Relaxed structures from a DFT study of Pt on Ga's site in InGaAs2 (P-4m2)

They can include metastable forms and reference structures, such as a clean host or a free molecule. Learned potentials proposed many of the starting structures, and made any amorphous part.

A periodic cell (As128Ga63In64Pt, net moment 1 μB), relaxed in HSE06:
256
Lattice="-16.6389 0 11.8529 16.6389 0 11.8529 0 16.6389 -11.8529" pbc="T T T"
As -0.021 14.559 -10.258
Ga 2.041 14.559 -8.866
In -4.171 12.483 -5.917
In -0.012 12.472 -5.924
In -8.324 16.631 -5.911
In -4.171 16.635 -5.917
As 4.168 10.407 -4.365
As 4.178 14.559 -4.406
As 8.299 14.559 -4.406
As -0.004 6.237 -4.335
As -4.173 10.408 -4.316
As -0.007 10.394 -4.333
As -8.327 14.559 -4.305
As -4.173 14.559 -4.314
As -0.006 14.559 -4.341
Ga -2.081 6.239 -2.964
Ga 2.074 6.241 -2.967
Ga -2.084 10.398 -2.96
Ga 2.086 10.407 -2.985
Ga -2.082 14.559 -2.962
Ga 2.098 14.559 -3.009
Ga 6.239 14.559 -3.011
Ga -6.253 10.411 -2.937
Ga -10.4 14.559 -2.92
Ga -6.25 14.559 -2.931
As -2.078 8.318 -1.594
As 2.083 8.329 -1.609
As -2.078 12.479 -1.594
As 2.089 12.488 -1.621
As 6.239 12.486 -1.623
As 2.089 16.629 -1.621
As 6.239 16.631 -1.623
As 10.389 16.629 -1.621
As -6.265 12.489 -1.548
As -10.4 16.631 -1.539
As -6.265 16.629 -1.548
In -0.005 0.003 0.005
In -0.006 4.165 0.004
In 4.148 4.184 -0.009
In -4.155 8.314 0.004
In 0.006 8.326 -0.006
In 4.159 8.334 -0.009
In 8.319 8.334 -0.009
In -4.156 12.476 0.005
In 0.012 12.484 -0.013
In 4.165 12.486 -0.019
In 8.313 12.486 -0.019
In 12.465 12.484 -0.013
In 0.012 16.634 -0.013
In 4.165 16.632 -0.019
In 8.313 16.632 -0.019
In 12.465 16.634 -0.013
In -12.461 12.5 0.092
In -8.34 12.5 0.092
In -12.46 16.618 0.093
In -8.34 16.618 0.093
As -4.172 2.073 1.589
As -0.011 2.085 1.597
As 4.152 2.122 1.597
As -8.32 6.217 1.592
As -4.162 6.232 1.595
As 0.001 6.247 1.595
As 4.158 6.262 1.592
As 8.319 6.262 1.592
As -12.487 10.356 1.597
As -8.314 10.356 1.597
As -4.15 10.394 1.596
As 0.01 10.406 1.589
As 4.162 10.414 1.587
As 8.315 10.414 1.587
As 12.467 10.406 1.589
As -4.14 14.559 1.595
As 0.013 14.559 1.59
As 4.164 14.559 1.586
As 8.314 14.559 1.586
As 12.464 14.559 1.59
As -12.44 14.559 1.751
As -8.36 14.559 1.751
Ga 6.239 2.24 2.947
Ga -10.4 10.239 2.947
Ga -2.093 2.078 2.961
Ga 2.071 2.095 2.961
Ga -6.242 6.225 2.964
Ga -2.081 6.239 2.964
Ga 2.081 6.254 2.964
Ga 6.239 6.307 2.959
Ga 10.397 6.254 2.964
Ga -6.233 10.383 2.961
Ga -2.069 10.401 2.961
Ga 2.087 10.409 2.962
Ga 6.239 10.428 2.961
Ga 10.39 10.409 2.962
Ga 14.546 10.401 2.961
Ga -6.202 14.559 2.987
Ga -2.063 14.559 2.967
Ga 2.09 14.559 2.963
Ga 6.239 14.559 2.962
Ga 10.388 14.559 2.963
Ga 14.54 14.559 2.967
Pt -10.4 14.559 3.147
As -10.4 12.357 4.163
As -2.094 0 4.334
As 2.06 0.013 4.328
As -6.245 4.146 4.335
As -2.09 4.157 4.332
As 2.073 4.173 4.331
As 6.239 4.263 4.347
As -10.4 8.217 4.347
As -6.234 8.306 4.331
As -2.071 8.322 4.332
As 2.084 8.333 4.335
As 10.394 8.333 4.335
As 6.239 8.366 4.339
As -14.579 12.466 4.328
As -6.222 12.466 4.328
As -2.068 12.479 4.334
As 2.087 12.484 4.338
As 6.239 12.493 4.34
As 10.39 12.484 4.338
As 14.545 12.479 4.334
As 2.087 16.634 4.338
As 6.239 16.625 4.34
As 10.39 16.634 4.338
In 4.193 0.01 5.846
In -12.446 12.47 5.846
In -8.355 12.47 5.846
In -0.012 0.007 5.929
In -12.479 4.143 5.937
In -8.322 4.143 5.937
In -4.168 4.15 5.934
In -0.008 4.163 5.923
In 4.151 4.177 5.926
In 8.326 4.177 5.926
In -12.488 8.302 5.926
In -8.313 8.302 5.926
In -4.154 8.316 5.923
In 0.006 8.329 5.934
In 4.16 8.336 5.937
In 8.317 8.336 5.937
In 12.471 8.329 5.934
In 16.631 8.316 5.923
In -4.149 12.472 5.929
In 0.009 12.483 5.936
In 4.162 12.487 5.942
In 8.315 12.487 5.942
In 0.009 16.635 5.936
In 4.162 16.631 5.942
As -12.474 2.068 7.543
As -8.327 2.068 7.543
As -4.173 2.071 7.537
As -0.007 2.085 7.52
As 4.168 2.072 7.489
As 8.31 2.072 7.489
As 12.485 2.085 7.52
As -12.483 6.229 7.525
As -8.317 6.229 7.525
As -4.157 6.237 7.518
As -0.004 6.242 7.518
As 12.482 6.242 7.518
As 4.156 6.25 7.525
As 8.322 6.25 7.525
As -8.329 10.407 7.488
As -4.154 10.394 7.52
As 0.011 10.408 7.537
As 4.165 10.411 7.543
As 8.312 10.411 7.543
As -4.156 14.559 7.512
As 0.012 14.559 7.539
As 4.165 14.559 7.548
Ga -6.259 14.559 8.844
Ga -14.547 2.068 8.916
Ga -10.4 2.068 8.924
Ga -6.253 2.068 8.916
Ga -2.084 2.081 8.893
Ga 2.086 2.072 8.868
Ga 6.239 2.078 8.868
Ga 10.392 2.072 8.868
Ga 14.562 2.081 8.893
Ga -10.4 6.239 8.889
Ga -6.236 6.241 8.886
Ga -2.081 6.239 8.889
Ga 2.074 6.238 8.886
Ga 6.239 6.24 8.889
Ga 10.403 6.238 8.886
Ga -10.4 10.401 8.868
Ga -6.247 10.407 8.868
Ga -2.077 10.398 8.893
Ga 2.092 10.41 8.916
Ga 6.239 10.411 8.924
Ga -2.079 14.559 8.891
Ga 2.089 14.559 8.922
As 2.083 4.15 10.244
As 10.394 4.15 10.244
As 6.239 4.152 10.247
As -10.4 8.327 10.247
As -6.245 8.329 10.244
As -6.25 12.488 10.232
As -2.078 0 10.259
As -14.57 4.166 10.257
As -10.4 4.166 10.264
As -6.231 4.166 10.257
As -2.078 4.161 10.259
As 14.556 4.161 10.259
As -2.083 8.318 10.259
As 2.069 8.312 10.257
As 6.239 8.313 10.264
As 10.408 8.312 10.257
As -2.083 12.479 10.259
As 2.104 12.489 10.305
As 6.239 12.487 10.314
As 2.104 16.629 10.305
In 4.159 4.145 11.844
In 8.319 4.145 11.844
In -8.31 4.184 11.844
In 0.006 4.153 11.847
In 12.471 4.153 11.847
In -4.168 8.326 11.847
In 4.148 8.295 11.843
In 8.329 8.295 11.843
In -4.156 0.003 11.858
In -4.155 4.165 11.857
In -0.006 8.314 11.857
In -0.005 12.476 11.858
As -4.15 2.085 13.449
As 0.01 2.073 13.442
As 4.162 2.065 13.44
As 8.315 2.065 13.44
As -4.162 6.247 13.448
As 0.001 6.232 13.448
As 4.158 6.217 13.445
As -0.011 10.394 13.449
As -8.314 2.122 13.45
Ga -6.233 2.095 14.814
Ga -2.069 2.078 14.814
Ga 2.087 2.07 14.815
Ga 6.239 2.051 14.814
Ga 10.39 2.07 14.815
Ga -2.081 6.239 14.817
Ga 2.081 6.225 14.817
Ga 6.239 6.173 14.812
Ga 2.071 10.383 14.814
As -10.4 0.122 16.016
As -6.222 0.013 16.181
As -2.068 0 16.187
As 2.084 4.146 16.188
As 6.239 4.113 16.192
As -6.234 4.173 16.184
As -2.071 4.157 16.185
As -2.09 8.322 16.185
As 2.073 8.306 16.184
In -8.355 0.01 17.699
In -4.149 0.007 17.782
In 0.006 4.15 17.787
In -4.154 4.163 17.775
As 0.011 2.071 19.39
As -2.083 0 22.112

A periodic cell (As128Ga63In64Pt, charge -1), relaxed in HSE06:
256
Lattice="-16.6389 0 11.8529 16.6389 0 11.8529 0 16.6389 -11.8529" pbc="T T T"
As -0.097 14.559 -10.271
Ga 1.95 14.56 -8.893
In -4.174 12.482 -5.916
In -0.016 12.468 -5.927
In -8.327 16.629 -5.899
In -4.174 16.637 -5.916
As 4.167 10.421 -4.38
As 4.179 14.559 -4.433
As 8.299 14.56 -4.433
As -0.004 6.237 -4.335
As -4.171 10.406 -4.315
As -0.007 10.391 -4.333
As -8.33 14.559 -4.29
As -4.17 14.559 -4.315
As -0.005 14.559 -4.347
Ga -2.081 6.24 -2.964
Ga 2.076 6.239 -2.966
Ga -2.08 10.396 -2.961
Ga 2.095 10.407 -2.994
Ga -2.075 14.559 -2.966
Ga 2.11 14.559 -3.028
Ga 6.239 14.559 -3.038
Ga -6.248 10.415 -2.933
Ga -10.4 14.559 -2.889
Ga -6.243 14.56 -2.927
As -2.078 8.317 -1.592
As 2.085 8.33 -1.612
As -2.07 12.477 -1.599
As 2.094 12.49 -1.631
As 6.239 12.489 -1.637
As 2.094 16.629 -1.631
As 6.239 16.63 -1.637
As 10.383 16.629 -1.631
As -10.4 12.499 -1.494
As -6.261 12.488 -1.548
As -10.4 16.619 -1.495
As -6.262 16.631 -1.547
In -0.005 4.165 0.006
In 4.147 4.175 0
In -4.156 8.315 0.006
In 0.01 8.327 -0.007
In 4.161 8.334 -0.012
In 8.317 8.334 -0.012
In -4.147 12.475 -0.001
In 0.022 12.484 -0.019
In 4.17 12.487 -0.028
In 8.308 12.487 -0.028
In 12.456 12.484 -0.019
In 0.022 16.635 -0.019
In 4.17 16.632 -0.028
In 8.308 16.632 -0.028
In 12.456 16.635 -0.019
In -12.485 12.531 0.126
In -8.315 12.531 0.126
In -12.485 16.587 0.126
In -8.316 16.587 0.127
As -4.177 2.071 1.587
As -0.014 2.085 1.596
As 4.152 2.117 1.603
As -8.321 6.217 1.592
As -4.164 6.23 1.596
As 0.003 6.25 1.596
As 4.16 6.263 1.592
As 8.318 6.263 1.592
As -12.487 10.362 1.602
As -8.313 10.362 1.602
As -4.147 10.395 1.596
As 0.016 10.409 1.587
As 4.165 10.416 1.584
As 8.313 10.416 1.584
As 12.462 10.409 1.587
As -4.064 14.559 1.582
As 0.048 14.559 1.585
As 4.174 14.559 1.581
As 8.303 14.559 1.581
As 12.43 14.559 1.585
As -12.553 14.558 1.798
As -8.247 14.558 1.798
Ga -2.096 2.075 2.959
Ga 2.07 2.089 2.963
Ga 6.239 2.21 2.966
Ga -6.245 6.224 2.967
Ga -2.081 6.24 2.963
Ga 2.084 6.256 2.967
Ga 6.239 6.304 2.964
Ga 10.394 6.256 2.967
Ga -10.4 10.27 2.965
Ga -6.231 10.391 2.963
Ga -2.065 10.404 2.959
Ga 2.092 10.412 2.963
Ga 6.239 10.431 2.962
Ga 10.386 10.412 2.963
Ga 14.543 10.404 2.959
Pt -10.4 14.559 2.962
Ga -6.111 14.56 2.961
Ga -2.017 14.559 2.962
Ga 2.111 14.559 2.963
Ga 6.239 14.559 2.963
Ga 10.367 14.559 2.963
Ga 14.495 14.559 2.962
As -10.4 12.407 4.127
As -2.103 0 4.334
As 2.042 0.008 4.324
As -6.249 4.143 4.338
As -2.09 4.157 4.33
As 2.075 4.174 4.33
As 6.239 4.256 4.344
As -10.4 8.224 4.344
As -6.236 8.306 4.33
As -2.071 8.323 4.33
As 2.088 8.336 4.338
As 10.39 8.336 4.338
As 6.239 8.368 4.341
As -14.597 12.472 4.323
As -6.203 12.472 4.323
As -2.058 12.48 4.334
As 2.096 12.486 4.342
As 6.239 12.495 4.345
As 10.382 12.486 4.342
As 14.535 12.48 4.334
As 2.096 16.633 4.342
As 6.239 16.624 4.345
As 10.382 16.633 4.342
In 4.211 0.006 5.8
In -12.428 12.475 5.799
In -8.372 12.475 5.8
In -0.016 0.012 5.926
In -12.475 4.137 5.945
In -8.325 4.137 5.945
In -4.167 4.149 5.932
In -0.006 4.165 5.92
In 4.155 4.174 5.927
In 8.323 4.174 5.927
In -12.484 8.306 5.927
In -8.316 8.306 5.927
In -4.156 8.315 5.92
In 0.006 8.33 5.932
In 4.164 8.343 5.945
In 8.314 8.343 5.945
In 12.472 8.33 5.932
In -4.145 12.468 5.926
In 0.013 12.482 5.937
In 0.013 16.637 5.937
In 4.166 12.49 5.954
In 8.312 12.49 5.954
In 4.166 16.629 5.954
As -4.171 2.074 7.538
As -0.007 2.089 7.52
As 4.167 2.059 7.473
As 8.311 2.059 7.473
As 12.485 2.089 7.52
As -12.482 6.229 7.525
As -8.318 6.229 7.525
As -4.158 6.237 7.518
As -0.004 6.243 7.518
As 12.481 6.243 7.518
As 4.157 6.251 7.525
As 8.321 6.251 7.525
As -8.329 10.421 7.473
As -4.154 10.391 7.52
As 0.01 10.405 7.537
As -4.156 14.559 7.506
As 0.009 14.559 7.538
As -12.469 2.065 7.556
As -8.331 2.065 7.556
As 4.17 10.415 7.556
As 8.308 10.415 7.556
As 4.169 14.559 7.563
Ga -6.271 14.559 8.825
Ga -14.552 2.065 8.92
Ga -6.248 2.065 8.92
Ga -2.08 2.084 8.891
Ga 2.095 2.072 8.859
Ga 6.239 2.078 8.852
Ga 10.383 2.072 8.859
Ga 14.558 2.084 8.891
Ga -10.4 6.235 8.892
Ga -6.237 6.239 8.887
Ga -2.081 6.24 8.889
Ga 2.076 6.241 8.887
Ga 6.239 6.245 8.892
Ga 10.402 6.241 8.887
Ga -10.4 10.402 8.852
Ga -6.256 10.407 8.859
Ga -2.081 10.396 8.892
Ga 2.087 10.415 8.92
Ga -2.086 14.559 8.886
Ga 2.082 14.56 8.926
Ga -10.4 2.05 8.954
Ga 6.239 10.43 8.953
As 2.085 4.15 10.241
As 10.393 4.15 10.241
As 6.239 4.15 10.241
As -10.4 8.33 10.241
As -6.246 8.33 10.241
As -6.256 12.49 10.222
As -2.07 0.003 10.253
As -14.568 4.166 10.259
As -10.4 4.164 10.272
As -6.232 4.166 10.259
As -2.078 4.163 10.261
As 14.556 4.163 10.261
As -2.083 8.317 10.261
As 2.07 8.314 10.259
As 6.239 8.316 10.272
As 10.407 8.314 10.259
As -2.091 12.477 10.254
As 2.1 12.488 10.305
As 2.101 16.631 10.306
In 4.161 4.146 11.841
In 8.317 4.146 11.841
In 0.01 4.153 11.846
In 12.468 4.153 11.847
In -4.171 8.327 11.846
In -4.147 0.005 11.852
In 16.625 0.005 11.852
In -8.308 4.175 11.853
In -4.156 4.165 11.859
In -0.005 8.315 11.859
In 4.147 8.304 11.852
In 8.331 8.304 11.852
In -0.014 12.475 11.852
As -4.147 2.085 13.449
As 0.016 2.071 13.44
As 4.165 2.063 13.437
As 8.313 2.063 13.437
As -4.164 6.25 13.449
As 0.003 6.23 13.449
As 4.16 6.217 13.445
As -0.014 10.395 13.449
As -8.313 2.117 13.456
Ga 6.239 2.049 14.815
Ga -6.231 2.089 14.816
Ga -2.065 2.075 14.812
Ga 2.092 2.067 14.816
Ga 10.386 2.067 14.816
Ga -2.081 6.24 14.816
Ga 2.084 6.224 14.82
Ga 6.239 6.177 14.817
Ga 2.07 10.39 14.816
As -10.4 0.073 15.981
As -6.203 0.008 16.177
As -2.057 0 16.187
As 2.088 4.143 16.191
As 6.239 4.112 16.194
As -6.236 4.174 16.183
As -2.071 4.157 16.182
As -2.09 8.323 16.182
As 2.075 8.306 16.183
In -8.372 0.006 17.653
In -4.145 0.012 17.779
In 0.006 4.149 17.785
In -4.155 4.165 17.773
In -0.006 8.315 17.773
As 0.01 2.074 19.391
As -2.091 0.003 22.106

A periodic cell (As128Ga63In64Pt, charge +1), relaxed in DD-r2SCAN (8% exact exchange):
256
Lattice="-16.5781 0 11.8196 16.5781 0 11.8196 0 16.5781 -11.8196" pbc="T T T"
In 0.029 16.576 -11.752
As -0.005 14.462 -10.225
As 2.072 16.46 -7.666
As -2.077 16.56 -7.505
In 0.026 16.569 -5.957
In 4.117 16.569 -5.957
In -0.009 12.413 -5.912
In -4.155 16.572 -5.902
As 0.004 6.209 -4.304
As -4.148 10.359 -4.318
As -0.004 10.351 -4.312
As 4.147 10.351 -4.312
As -8.302 14.514 -4.301
As -4.152 14.5 -4.316
As 0.011 14.504 -4.34
As 4.132 14.504 -4.34
As 8.295 14.5 -4.316
Ga -6.218 10.361 -2.956
Ga -2.078 10.365 -2.96
Ga 2.071 10.365 -2.958
Ga -2.072 14.515 -2.972
Ga 2.071 14.505 -2.965
Ga 6.215 14.515 -2.972
Ga -2.057 6.212 -2.934
Ga 2.072 6.219 -2.939
Ga -10.378 14.51 -2.934
Ga -6.225 14.505 -2.95
Ga 10.368 14.505 -2.95
As -2.083 8.297 -1.596
As 2.072 8.298 -1.593
As -6.215 12.432 -1.594
As -2.069 12.443 -1.607
As 2.071 12.439 -1.601
As 6.212 12.443 -1.607
In -4.145 4.149 0.009
In -4.151 8.295 0.002
In -0.009 8.319 -0.014
In 4.152 8.319 -0.014
In 8.294 8.295 0.002
In -8.285 12.427 0.002
In -4.139 12.44 -0.006
In -0.002 12.448 -0.008
In 4.145 12.448 -0.008
In 8.282 12.439 -0.006
In 12.428 12.427 0.002
In -8.29 16.573 0.009
In 12.434 16.573 0.009
In 0.029 4.146 0.068
In 4.114 4.146 0.068
In -12.464 16.576 0.067
As -4.126 2.072 1.597
As -8.298 6.212 1.589
As -4.154 6.223 1.596
As 8.297 6.223 1.596
As -0.005 6.261 1.594
As 4.148 6.261 1.594
As -12.433 10.34 1.591
As -8.29 10.354 1.593
As -4.145 10.368 1.593
As -0.002 10.383 1.591
As 4.145 10.383 1.591
As 8.288 10.368 1.593
As 12.434 10.354 1.593
As -12.43 14.462 1.594
As -8.281 14.499 1.596
As -4.137 14.511 1.589
As 0.001 14.518 1.588
As 4.142 14.518 1.589
As 8.28 14.511 1.589
As 12.424 14.499 1.596
As 0.084 2.072 1.707
As 4.059 2.072 1.707
Ga -2.08 6.239 2.949
Ga 6.223 6.239 2.949
Ga 2.072 6.381 2.94
Ga 2.072 10.429 2.948
Ga -14.507 14.342 2.94
Ga -10.355 14.484 2.949
Ga 14.498 14.484 2.949
Ga -6.214 2.072 2.965
Ga -2.075 2.072 3.004
Ga 6.219 2.072 3.004
Ga -6.228 6.218 2.953
Ga -10.362 10.348 2.953
Ga -6.218 10.361 2.955
Ga -2.073 10.375 2.953
Ga 6.216 10.375 2.953
Ga 10.361 10.361 2.955
Ga -6.207 14.504 2.953
Ga -2.068 14.513 2.953
Ga 2.071 14.532 2.952
Ga 6.21 14.513 2.953
Ga 10.35 14.504 2.953
Pt 2.072 2.072 3.147
As 2.072 4.262 4.153
As -6.222 4.146 4.317
As -2.077 4.163 4.314
As 6.22 4.163 4.315
As -10.364 8.278 4.317
As -6.226 8.287 4.317
As -2.08 8.302 4.315
As 6.223 8.302 4.315
As 10.369 8.287 4.317
As 2.071 8.393 4.332
As -14.507 12.33 4.331
As -10.356 12.42 4.315
As -6.209 12.436 4.317
As -2.071 12.444 4.317
As 6.214 12.444 4.317
As 10.352 12.436 4.316
As 14.499 12.42 4.315
As 2.071 12.478 4.321
As -10.358 16.56 4.315
In -8.297 0.003 5.919
In -12.436 4.139 5.919
In -8.297 4.141 5.919
In 12.44 4.141 5.919
In -4.155 4.151 5.917
In 0.026 4.154 5.862
In 4.117 4.154 5.862
In 8.298 4.15 5.917
In -12.434 8.278 5.914
In -8.297 8.281 5.916
In -4.153 8.294 5.907
In -0.009 8.309 5.908
In 4.152 8.309 5.908
In 8.296 8.294 5.907
In 12.441 8.281 5.916
In -12.426 12.413 5.908
In -8.282 12.429 5.907
In -4.138 12.442 5.916
In -0.001 12.445 5.914
In 4.144 12.445 5.914
In 8.281 12.442 5.916
In 12.425 12.429 5.906
In -8.28 16.572 5.917
As 0.019 2.072 7.449
As 4.124 2.072 7.45
As -12.44 2.072 7.52
As -8.303 2.072 7.52
As -4.15 2.072 7.498
As 8.293 2.072 7.498
As 12.446 2.072 7.52
As -12.439 6.209 7.515
As -8.302 6.208 7.518
As -4.152 6.222 7.503
As 0.011 6.218 7.479
As 4.132 6.218 7.479
As 8.295 6.222 7.503
As 12.445 6.208 7.519
As -8.287 10.359 7.501
As -4.148 10.364 7.501
As -0.004 10.372 7.507
As 4.147 10.372 7.507
As 8.291 10.364 7.501
As -4.133 14.514 7.519
As 0.004 14.513 7.516
As 4.139 14.513 7.515
Ga -2.063 2.072 8.835
Ga 2.072 2.072 8.841
Ga 6.206 2.072 8.835
Ga -2.072 6.208 8.848
Ga 6.215 6.208 8.848
Ga -14.507 2.072 8.89
Ga -10.377 2.072 8.89
Ga -6.224 2.072 8.87
Ga 10.367 2.072 8.87
Ga 14.52 2.072 8.89
Ga -10.378 6.212 8.885
Ga -6.225 6.218 8.87
Ga 2.072 6.217 8.855
Ga 10.368 6.218 8.87
Ga -10.357 10.365 8.859
Ga -6.218 10.361 8.863
Ga -2.078 10.358 8.859
Ga 2.071 10.358 8.861
Ga 6.221 10.358 8.859
Ga -2.057 14.51 8.885
Ga 2.072 14.504 8.88
As -6.219 0.001 10.229
As -2.066 0.008 10.206
As 2.071 0.005 10.208
As 6.209 0.008 10.207
As 10.362 0.001 10.229
As -6.219 4.143 10.229
As -2.066 4.137 10.206
As 2.071 4.14 10.208
As 6.209 4.137 10.206
As 10.362 4.143 10.229
As -10.353 8.297 10.224
As -6.215 8.29 10.225
As -2.069 8.279 10.212
As 2.072 8.284 10.219
As 6.212 8.279 10.212
As 10.358 8.29 10.225
As -6.22 12.432 10.226
As -2.083 12.426 10.224
As 2.071 12.425 10.227
As 6.226 12.426 10.224
As -10.385 0.009 10.266
As -14.507 4.145 10.254
As -10.385 4.135 10.266
As 14.528 4.135 10.266
In -4.138 0.004 11.812
In 0.002 0.006 11.809
In 4.141 0.006 11.809
In 8.281 0.004 11.812
In -8.29 4.149 11.828
In -4.138 4.141 11.812
In 0.002 4.139 11.809
In 4.141 4.139 11.809
In 8.281 4.141 11.812
In -4.139 8.283 11.814
In -0.002 8.274 11.812
In 4.145 8.274 11.812
In 8.282 8.283 11.814
In -0.009 12.404 11.806
In 4.152 12.404 11.806
As -8.309 2.072 13.417
As -4.151 2.072 13.411
As -0.002 2.072 13.409
As 4.145 2.072 13.409
As 8.293 2.072 13.411
As -4.137 6.212 13.408
As 0.001 6.204 13.408
As 4.142 6.204 13.408
As -0.002 10.34 13.411
Ga -6.222 2.072 14.785
Ga -2.073 2.072 14.777
Ga 2.071 2.072 14.775
Ga 6.216 2.072 14.777
Ga -6.207 6.218 14.773
Ga -2.067 6.21 14.772
Ga 2.071 6.191 14.771
Ga 6.21 6.21 14.772
Ga -2.073 10.347 14.773
Ga 2.071 10.294 14.767
As -6.213 -0.001 16.137
As -2.071 0.003 16.138
As 2.071 0.013 16.141
As 6.214 0.003 16.138
As 10.356 -0.001 16.137
As -6.213 4.146 16.137
As -2.071 4.141 16.138
As 2.071 4.132 16.141
As 6.214 4.141 16.138
As 2.071 8.245 16.141
As -2.071 8.278 16.137
In -4.138 0.003 17.739
In 0 0.006 17.738
In 4.143 0.006 17.738
In 0 4.139 17.738
In -0.001 8.278 17.733
As 0.005 2.072 19.34
As -2.05 0.009 22.086
As 2.072 0 22.073
